{"formula": "tetragonal Au9CuIn2", "sg": "P4/mmm, no. 123", "case": "Ni_{Au} (site 3 of 4), on 1 of 18 sublattice sites", "xc": "r²SCAN", "substitution energy [eV]": 0.23}
{"formula": "orthorhombic Zn2PN3", "sg": "Cmc21, no. 36", "case": "As_{P}, on 1 of 6 sublattice sites", "xc": "r²SCAN", "substitution energy [eV]": 2.80}
{"formula": "fluorite-type cobalt disilicide", "case": "Cd_{Co}, on 1 of 16 sublattice sites", "xc": "BEEF-vdW", "substitution energy [eV]": 3.99}
{"formula": "trigonal In2Au2Sn", "sg": "P-3m1, no. 164", "case": "Cu_{Au}, on 1 of 12 sublattice sites", "xc": "r²SCAN", "substitution energy [eV]": 0.70}
{"formula": "tetragonal Ca2CoC", "sg": "I-42d, no. 122", "case": "Ti_{Ca}, on 1 of 12 sublattice sites", "xc": "HSE", "substitution energy [eV]": 0.41}
{"formula": "rhombohedral K3ScCl6", "sg": "R-3, no. 148", "case": "Pb_{Sc}, on 1 of 4 sublattice sites", "xc": "TM", "remark": "doubtful: it includes the strain energy of another functional's geometry", "substitution energy [eV]": 5.79}
{"formula": "tetragonal SrScPt2In", "sg": "I-4m2, no. 119", "case": "Cd_{In}, on 1 of 5 sublattice sites", "xc": "r2SCAN+SOC", "substitution energy [eV]": 0.57}
{"formula": "tetragonal ordered Sr0.5Ca0.5NbO3", "sg": "I-42m, no. 121", "case": "Mg_{Ca}, on 1 of 4 sublattice sites", "xc": "optB88-vdW", "remark": "doubtful: it includes the strain energy of another functional's geometry", "substitution energy [eV]": 2.43}
{"formula": "LiNbO3-type ZnTiO3", "sg": "R3c", "case": "In substituting for Zn, 1 in 8", "xc": "r2SCAN+rVV10", "substitution energy [eV]": 1.19}
{"formula": "monoclinic La4InGe", "sg": "P21/m, no. 11", "case": "K_{La} (next to 2 Ge and 1 In), on 1 of 16 sublattice sites", "xc": "r²SCAN", "substitution energy [eV]": 1.44}
{"formula": "tetragonal Ta2RuPt", "sg": "I4/mmm, no. 139", "case": "Mo_{Ru}, on 1 of 8 sublattice sites", "xc": "GGA-PBEsol", "substitution energy [eV]": 1.06}
{"formula": "H4CuBO4Cl", "sg": "P4/n", "case": "Al substituting for B, 1 in 4", "xc": "r²SCAN", "substitution energy [eV]": -1.25}
{"formula": "tetragonal Mg4Co", "sg": "I4/m, no. 87", "case": "Li_{Mg}, on 1 of 20 sublattice sites", "xc": "GGA-PBEsol", "substitution energy [eV]": 0.23}
{"formula": "monoclinic Y6CuSe3S2", "sg": "C2/m, no. 12", "case": "N_{S}, on 1 of 8 sublattice sites", "xc": "GGA-PBEsol", "substitution energy [eV]": 1.42}
{"formula": "hexagonal thallium(I) phosphate (Tl3PO4)", "sg": "P63, no. 173", "case": "Si_{P}, on 1 of 4 sublattice sites", "xc": "PET-OMat-S (machine-learned potential)", "substitution energy [eV]": 0.75}
{"formula": "orthorhombic Ca2Ni3GaSi4", "sg": "C222, no. 21", "case": "Ag_{Ni} (4-fold site), on 1 of 9 sublattice sites", "xc": "mBEEF", "remark": "doubtful: it includes the strain energy of another functional's geometry", "substitution energy [eV]": 0.48}
{"formula": "rhombohedral Ti4MnSe8", "sg": "R-3m, no. 166", "case": "Sn_{Ti} (site 2 of 2), on 1 of 16 sublattice sites", "xc": "GGA-PBEsol", "remark": "doubtful", "substitution energy [eV]": 2.81}
{"formula": "Sc4STe5", "sg": "P-1", "case": "Se substituting for Te (site 1 of 3), 1 in 15", "xc": "r²SCAN", "substitution energy [eV]": -0.74}
{"formula": "L11 PtCu", "case": "Mo_{Cu}, on 1 of 16 sublattice sites", "xc": "r²SCAN", "substitution energy [eV]": 0.85}
{"formula": "wurtzite-derived beryllium silicon nitride", "case": "Ti_{Si}, on 1 of 8 sublattice sites", "xc": "r²SCAN", "substitution energy [eV]": 0.54}
{"formula": "Ag2BiInS4", "sg": "Pmn21", "case": "Sn substituting for In, 1 in 4", "xc": "BEEF-vdW", "remark": "doubtful: it includes the strain energy of another functional's geometry", "substitution energy [eV]": 0.93}
{"formula": "cubic Ru4Cu3O12", "sg": "Im-3, no. 204", "case": "N_{O}, on 1 of 24 sublattice sites", "xc": "GGA-PBEsol", "substitution energy [eV]": 2.05}
{"formula": "orthorhombic copper germanium selenide", "sg": "Imm2, no. 44", "case": "Ru_{Cu}, on 1 of 10 sublattice sites", "xc": "GGA-PBEsol", "remark": "doubtful: it relaxed to a cell whose proportions differ from the given one's by over 8%", "substitution energy [eV]": 1.60}
{"formula": "cubic Rh3Bi2S2", "sg": "I213, no. 199", "case": "Br_{S}, on 1 of 8 sublattice sites", "xc": "HSE", "remark": "doubtful: the cells may differ in a second way, such as a distortion that only some of them made, so their differences needn't come from the stated change", "substitution energy [eV]": 0.39}
{"formula": "wurtzite InAs", "sg": "P63mc", "case": "Ti substituting for In, 1 in 18", "xc": "r²SCAN", "remark": "doubtful", "substitution energy [eV]": 0.03}
{"formula": "ilmenite-type magnesium metasilicate", "case": "Au_{Si}, on 1 of 8 sublattice sites", "xc": "GGA-PBEsol", "remark": "doubtful: two programs disagree under PBEsol", "substitution energy [eV]": 10.10}
{"formula": "tetragonal In4BiTe2", "sg": "I41/amd, no. 141", "case": "Sn_{Bi}, on 1 of 4 sublattice sites", "xc": "GGA-PBEsol", "remark": "doubtful", "substitution energy [eV]": 0.08}
{"formula": "Sc4Ir7Ge6", "sg": "Im-3m", "case": "Ti substituting for Sc, 1 in 8", "xc": "HSE", "substitution energy [eV]": 1.25}
{"formula": "niobium oxide dibromide (NbOBr2)", "case": "vanadium dopant on a niobium site in a sheet, on 1 of 8 sublattice sites", "xc": "LDA", "remark": "doubtful: it includes the strain energy of another functional's geometry", "substitution energy [eV]": 0.81}
{"formula": "rhombohedral SrInB2O6", "sg": "R-3, no. 148", "case": "Si_{B}, on 1 of 8 sublattice sites", "xc": "PET-OMat-S (machine-learned potential)", "substitution energy [eV]": -1.28}
{"formula": "monoclinic ordered CdSe0.375Te0.625", "sg": "Cm, no. 8", "case": "Hg_{Cd} (site 5 of 5), on 1 of 16 sublattice sites", "xc": "HSE", "substitution energy [eV]": 0.72}
{"formula": "L12 Pd3Sn", "sg": "Pm-3m", "case": "Pb substituting for Sn, 1 in 8", "xc": "r²SCAN", "substitution energy [eV]": 0.74}